We ran strained cells' stresses (r2SCAN) on orthorhombic Mg₃V₂O₈ (magnesium orthovanadate) (space group Cmce) and found that its longitudinal modulus, as AMSET was given it is 215 GPa.

When orthorhombic V₂HfO₆ (space group Pmn2₁) is calculated with r2SCAN+U, the net moment is 0.22 μB per atom.

When monoclinic CdCu₂GeTe₃S (space group Cm) is calculated with r2SCAN+rVV10, the lattice thermal conductivity in its best direction at 300 K by the Boltzmann equation in r2SCAN is 4.25 W/(m K).

When rhombohedral Ag₃RbCs₂P₂ (space group R-3m) is calculated with r2SCAN's bands fitted to HSE06's (with spin-orbit coupling), the band gap of the bands used, in HSE06 with spin-orbit coupling is 2.09 eV.

We ran r2SCAN+rVV10 on monoclinic SnSi₂S₆ (space group C2/c) and found that its density is 2.92 g/cm³, its energy above competing phases is 68 meV/atom and its cohesive energy is 4.11 eV/atom.

When the (10-10) surface of CoCuAl3 (space group P3m1) (no spin) is calculated with r2SCAN, the surface energy is 1.73 J/m².

We ran HSE06 on rhombohedral Sr₄Ba₃O₇ (space group R-3m) (temperature: 300) and found that its lattice thermal conductivity in its best direction at 300 K by the Boltzmann equation in HSE06 is 3.51 W/(m K), its mean lattice thermal conductivity with one isotope of each element at 300 K by the Boltzmann equation in HSE06 is 3.40 W/(m K), its share of the heat-carrying phonons' scattering that is by four-phonon collisions at 300 K by the Boltzmann equation in HSE06 is 16.7 %, its free path beyond which half of the heat is carried at 300 K by the Boltzmann equation in HSE06 is 12.0 nm, its lattice thermal conductivity along a at 300 K by the Boltzmann equation in HSE06 is 3.51 W/(m K) and its lattice thermal conductivity along b at 300 K by the Boltzmann equation in HSE06 is 3.51 W/(m K).

When monoclinic In₆Se₇ (space group P2₁/m) is calculated with r2SCAN, the energy of formation is -0.65 eV per atom.